r²SCAN + T-matrix and Boltzmann transport gives interstitial Cu in C (space group Fd-3m) (charge -2, 1 unpaired electron, no free-carrier scattering) (remark: this method missed its lab check on dopants that give free carriers; leaves out scattering by the defect's spin or reorientation) a lattice thermal conductivity at 300 K (1e17 defects/cm³) of 2300 W/(m K), a lattice thermal conductivity at 300 K (1e18 defects/cm³) of 2070 W/(m K), a lattice thermal conductivity at 300 K (1e19 defects/cm³) of 1190 W/(m K) and a lattice thermal conductivity at 300 K (1e20 defects/cm³) of 335 W/(m K).
TASK on r²SCAN geometries predicts that cubic BN (F-43m) doped with S on 1.56% of the N sites (1.3×10²¹ cm⁻³) (periodically doped with neutral impurities, r2SCAN cell parameters from before doping, excluding SOC) (remark: not checked against measurements) has a Fermi level above the conduction band edge (undoped host with as many electrons in rigid bands) of 0.508 eV and a density of states at the Fermi level (undoped host with as many electrons in rigid bands) of 4.1e+21 per eV per cm³.
LC-ωPBE-D3(BJ)/SMD//B3LYP-D4 gives Ti–O bond cleavage by H3PO4 in the titanium silicate cluster model Ti(OSiH3)2(OH)-OSiH3 in aqueous solution (plus 3 explicit H2O, etchant conc. 1 M, route beginning with attachment of the incoming group to the metal) (remark: this method missed its lab check; rough, as its top isn't a saddle; the metal has fewer neighbors than in many solids, so may react far more easily than its film; the metal may hold too few waters; ωB97M-V's barriers on metals are below measured ones; forms with a further bridge, which can be much lower, were left out) a Gibbs energy barrier at 25 °C (largest rise from the reactants or any minimum reached first) of 43.5 kJ/mol and a log10 of the Eyring rate per bond in s⁻¹ (25 °C, 1 mol/L of etchant) of 5.2.
collision-limit rate theory on ωB97M-V//ωB97X-D3(BJ) predicts that the gas-phase proton-transfer reaction HfF4 + H2O2 → Hf(OOH)F3 + HF (remark: this method missed its lab check on rates; no saddle was found, and the real rate may be far lower) has a log10 of an upper bound on the rate constant in cm³ molecule⁻¹ s⁻¹ (100 °C, high-pressure limit) of -13.5, a log10 of an upper bound on the rate constant in cm³ molecule⁻¹ s⁻¹ (200 °C, high-pressure limit) of -12.6, a log10 of an upper bound on the rate constant in cm³ molecule⁻¹ s⁻¹ (300 °C, high-pressure limit) of -12.0 and a log10 of an upper bound on the rate constant in cm³ molecule⁻¹ s⁻¹ (400 °C, high-pressure limit) of -11.6.
HSE06 on r²SCAN geometries gives an In atom (bonded to 6 O; 3.75 Å from the defect) at an O vacancy holding one H (charge +1; as H on metal; the missing O was bonded to 2 In and 2 Zn; nearest metals Zn at 1.9 Å, Zn at 1.9 Å, In at 2.1 Å, In at 2.5 Å and Zn at 3.7 Å) in amorphous In-Ga-Zn oxide (In:Ga:Zn = 3:1:1) (remark: such values missed their lab check, which had only other elements; a learned potential made the glass; the sign means little, as η is near 1) a quadrupole coupling C_Q of ¹¹⁵In of 109 MHz.
ωB97X-D3(BJ) predicts that the reactant complex of the gas-phase protolysis Pt(CH3O)(CH3)2Cp + CH3OH → Pt(CH3O)2(CH3)Cp + CH4 (multiplicity = 1) has an entropy at 298 K and 1 bar relative to the separated reactants of -149.0 J/(mol K) and a total Hirshfeld charge on the first reactant's atoms of 0.11 e.
HSE06 on r²SCAN geometries gives an O atom (bonded to 2 Ga and 1 Zn at 1.84 to 2.08 Å) in non-crystalline Ga-Zn oxide of metal composition Ga:Zn = 5:1 (undefected host, quenched structure no. 8) (remark: such values missed their lab check; a learned potential made the glass) a quadrupole coupling C_Q of ¹⁷O of 5.42 MHz.
r²SCAN with HSE06 band edges gives Rh on the Mg site in MgSe8Zn7 (space group F-43m, No. 216) (alloy with ordered site occupancies, growth conditions best suited to forming the defect, μ_Rh − μ_Rh(elemental) = -0.02 eV, μ_Mg − μ_Mg(elemental) = -2.1 eV) (remark: not checked against measurements) a formation energy with Fermi level at valence band top (charge +2) of 0.67 eV, a formation energy with Fermi level at valence band top (charge +1) of 0.85 eV, a formation energy with Fermi level at valence band top (charge 0) of 1.47 eV, a formation energy with Fermi level at valence band top (charge -1) of 3.61 eV, a formation energy with Fermi level at valence band top (charge -2) of 6.95 eV and a formation energy with Fermi level in mid gap of 1.47 eV.
HSE06 ΔSCF on r²SCAN geometries gives a Ga atom (neighbours O at 1.85, 1.87 and 1.87 Å; H at 1.58 Å; nearest metal Ga at 2.88 Å; 1.58 Å from the defect) at interstitial H (charge -1; as H on metal; nearest metals Ga at 1.6 Å, In at 2.3 Å, In at 2.9 Å, In at 3.5 Å and In at 3.6 Å) in amorphous In-Ga oxide (In:Ga = 2:1) (remark: not checked against measurements; a learned potential made the glass; usually not the lowest form at this charge; includes a lasting rearrangement of the glass; without the cell's charged background, about 0.2 eV higher per unit of positive charge) a core-level Ga 2p binding-energy shift (relative to its element's mean in the defect-free film) of -0.26 eV.
r²SCAN+rVV10 predicts that a bilayer of GaSe-type Ga2SSe (S-Ga-Ga-Se from the bottom) on H-MoTe2 sliding from AbA BccB to AbA CaaC stacking (stacking notation starts at the bottom, capitals mark anions, common in-plane lattice imposed on the layers) (remark: not checked against measurements) has a lattice constant of 3.600 Å, a biaxial strain of the H-MoTe2 layer of 1.8 %, a biaxial strain of the GaSe-type Ga2SSe (S-Ga-Ga-Se from the bottom) layer of -1.76 %, a magnitude of the electrostatic potential step across a lone GaSe-type Ga2SSe layer on this lattice of 0.215 V, a change in the electrostatic potential step (vacuum above minus below) of 55.6 mV and a switchable 2D polarization (half the magnitude of the change in the vertical dipole per area) of 0.246 pC/m.
harmonic transition-state theory on optB88-vdW//rev-vdW-DF2 predicts that the reaction Mo(N(CH3)2)4* → Mo(N(CH3)2)3* + N(CH3)2* on Mo(110) precovered with 5.7 CH3 per nm² (lateral cell area: 1.75 nm²) (remark: the same calculation in rev-vdW-DF2 missed its lab check on clean surfaces' barriers; any barrier to entering the layer is left out; may be too fast, as any rise to the separated fragments isn't counted) has a log10 of the reaction probability per collision from the gas (300 °C, if the layer doesn't block it) of -7.4.
LAK on r²SCAN geometries predicts that a Ga atom (bonded to 4 O; 2.68 Å from the defect) at an O vacancy holding one H (charge -1; as H on metal; the missing O was bonded to 1 In and 2 Ga; nearest metals Ga at 1.4 Å, Ga at 1.6 Å, In at 2.4 Å, Ga at 2.9 Å and Ga at 3.4 Å) in amorphous In-Ga oxide (In:Ga = 1:5) (remark: such values missed their lab check; a learned potential made the glass; metals trap two of the electrons, and in HSE06 such forms are almost never as stable as charge +1) has a quadrupole coupling C_Q of ⁷¹Ga of 22.7 MHz.
HSE06 on r²SCAN geometries gives an O atom (bonded to 4 In at 2.06 to 2.24 Å) in non-crystalline In-Ga oxide of metal composition In:Ga = 3:1 (undefected host, quenched structure no. 7) (remark: such values missed their lab check; a learned potential made the glass) a quadrupole coupling C_Q of ¹⁷O of -2.17 MHz.
transition-state theory on RPBE//r²SCAN+rVV10 gives the reaction O-SiMe2(OMe)* + O3 → O-SiMe(OMe)(OOOMe)* (oxidant's insertion; following O-H* + SiMe2(OMe)2 → O-SiMe2(OMe)* + MeOH; the grafted Si is bonded to one O of the surface) on hydroxylated α-cristobalite SiO2(101) with 4.9 single silanols per nm² (lateral cell area of 1.63 nm²) (remark: not checked against measurements; a lower path may exist; one determinant describes ozone poorly) a log10 of the rate of crossing the barrier in s⁻¹ (from the gas at 1 Torr, per free site, 100 °C) of -15.3, a log10 of the rate of crossing the barrier in s⁻¹ (from the gas at 1 Torr, per free site, 200 °C) of -11.7, a log10 of the rate of crossing the barrier in s⁻¹ (from the gas at 1 Torr, per free site, 300 °C) of -9.2 and a log10 of the rate of crossing the barrier in s⁻¹ (from the gas at 1 Torr, per free site, 400 °C) of -7.5.
HISS predicts that V_Ga near the interface of SiO2 on polar GaN surfaces (0.6 Å into the GaN from interface 1, the Ga face, (0001), of GaN against SiO2, at a site bonded to 3 N + 1 O, Fermi level at the VBM of GaN, against α-Ga) (remark: one site in one model; a nearby site is lower; a lower state of another sort isn't counted; includes a wider rearrangement of the stack; a hybrid's energy for a metal is a doubtful reference; not checked against measurements) has a formation energy (charge -1) of 9.55 eV and a formation energy (charge -3) of 15.58 eV.
ωB97M-V/C-PCM//B3LYP-D4 predicts that the aqueous cleavage of the Si-H bond of Si(SiH3)2(OH)-H (a cluster model of silicon) by HF with H3O⁺ (3 further explicit waters, etchant at 1 mol/L, its parts already together, associative path) (remark: this method missed its lab check) has a Gibbs energy of the reactant complex relative to the separated reactants (25 °C) of 28.3 kJ/mol, a Gibbs energy of the first transition state relative to the separated reactants (Si-F forms and 2 H transfers, 25 °C) of 36.8 kJ/mol, a Gibbs energy of the intermediate relative to the separated reactants (adduct, 25 °C) of 16.3 kJ/mol, a Gibbs energy of the second transition state relative to the separated reactants (Si-H breaks and 2 H transfers, 25 °C) of 70.2 kJ/mol and a Gibbs energy of the product complex relative to the separated reactants (25 °C) of -70.6 kJ/mol.
RPBE//rev-vdW-DF2 predicts that adsorbed Si(CH3)(CHCH2) splitting into adsorbed SiCH3 and CH2CH on the η2-CuAl(001) slab (Al/Cu-terminated, axes b < c < a) has an activation barrier from the adsorbed reactant of 0.99 eV.
a mean-field microkinetic model on r²SCAN+rVV10//rev-vdW-DF2 (worse than guessing on published processes) gives thermal ALD of TiN on N/Ti-terminated TiN(100) from Ti(N(CH3)2)2Cl2, then NH3, then H2 (doses: 10 Pa for 2 s then 100 Pa for 10 s then 100 Pa for 10 s, with 5 s purges) (remark: this model missed its lab check; the model lacks some of a nitride's states, so a lack of growth may be false; growth from the precursor alone may be false; the model has no sink for the precursor's carbon, so any that stays limits growth; no growth of TiN; that may be false, as this functional puts deposition too far uphill) a net N growth per cycle (100 °C) of 0.00 atoms/nm², a net Ti growth per cycle (100 °C) of 0.00 atoms/nm², a net N growth per cycle (200 °C) of 0.00 atoms/nm², a net Ti growth per cycle (200 °C) of 0.00 atoms/nm², a net N growth per cycle (300 °C) of 0.00 atoms/nm² and a net Ti growth per cycle (300 °C) of 0.00 atoms/nm².
DFT-r2SCAN predicts that interstitial O near the interfaces of Hf0.5Zr0.5O2 on an interfacial SiO2 layer on Si(001) (1.5 Å into the amorphous SiO2 from interface 3, the second interface of SiO2 with Hf0.5Zr0.5O2, bonded to 1 O + 1 Si at charge 0, bonded to 2 Si at charge -2, Fermi level at the VBM of Si, against O2 molecules) (remark: one site in one model; not checked against measurements) has a formation energy (charge 0) of 0.91 eV.
ωB97M-V//ωB97X-D3(BJ) predicts that gaseous SnH3(hmds) (name: (bis(trimethylsilyl)amido)trihydridotin) (remark: not checked against measurements) has a vertical ionization energy of 8.54 eV, an adiabatic ionization energy of 7.95 eV, an adiabatic electron affinity of 0.12 eV and an anion vertical detachment energy of 1.90 eV.
PBEsol ΔSCF on r²SCAN+rVV10 geometries gives a surface In atom (bonded to 5 O, and to F of the adsorbate; 1.7 Å below the adsorbate-free surface's top heavy atom) beside reacted HF (split into F (on In) and H (on O)) on hydroxylated cubic bixbyite In2O3(111) (3.4 bridging OH/nm²) (adsorbed at an areal density of 0.56/nm²) (remark: its lab check passed, but had no case like this; other products may be lower) a core-level In 3d5/2 binding-energy shift (relative to the substrate's own line) of 0.41 eV.
r²SCAN ΔSCF on HSE06 geometries gives a Si atom (bonded to 4 O at 1.58 to 1.69 Å; 2.6 Å from the defect's centre; 0.9 Å into the amorphous SiO2 from the interface) at an O vacancy (charge +2; 0.4 Å into the orthorhombic Hf0.5Zr0.5O2 from the interface) in a stack of orthorhombic Hf0.5Zr0.5O2(100)/amorphous SiO2 stack (remark: atoms' shifts narrowly missed their lab check; one small model of the interface; the alloy is an ordered stand-in; the frozen core made Si's shifts 12% too large in test molecules) a core-level Si 2p binding-energy shift (relative to the mean line inside the amorphous SiO2 without the defect) of 0.64 eV.
RPBE//rev-vdW-DF2 predicts that the reaction Si3H8* → SiH3SiH2SiH2* + H* on Ni/Si-terminated NiSi(111) precovered with 6.9 Cl per nm² (1.16 nm² cell) (remark: not checked against measurements; an adsorbed state may be short-lived; the layer rearranges into a higher form than its reference, and a lower one may exist) has a reaction energy (each species adsorbed separately) of -0.05 eV.
optB88-vdW//rev-vdW-DF2 predicts that the β-Mo2N(001) surface reaction Mo(NH2)I2(ad) + H(ad) → Mo(NH2)I(ad) + HI(ad) (Mo/N termination) (remark: the same calculation in rev-vdW-DF2 missed its lab check; the program warned about an electronic state; no saddle, and the path may rise further) has an energy of the proposed path's top above the separately adsorbed reactants of 1.89 eV.